First-principles data

[r2SCAN ΔSCF on r2SCAN+rVV10 geometries] clean (010) surface of β-Ga2O3, surface Ga atom (bonded to 3 O, and to O of the adsorbate; 0.4 Å below the adsorbate-free surface's top heavy atom) beside intact adsorbed acetic acid, adsorbate coverage of 0.73 per nm² (remark: its lab check passed, but had no case like this; the surface is metastable, as it has a lower form; at best metastable, as a reacted form is lower; a bond of the surface opens): ΔBE(Ga 2p3/2) vs. the substrate peak = 0.23 eV, initial-state contribution to the Ga 2p3/2 core-level shift relative to the substrate peak = 0.22 eV, ΔBE_final(Ga 2p3/2) vs. substrate peak = 0.01 eV